## LiSiBO4 [I-4, no. 82]
r²SCANh results
calculated bandgap: 8.4 eV

## ordered K0.2Na0.8Cl [R-3m, no. 166]
r²SCAN+rVV10 results
calculated direct band gap: 5.83 eV

## Ta2CoB2 [P4/mbm, no. 127], (301) slab
DFT (r2SCAN) results
E_vac − EF: 4.5 eV

## Fe2InO4 [C2/m, no. 12]
DFT (r2SCAN) results
mean atomic volume: 12 Å^3/atom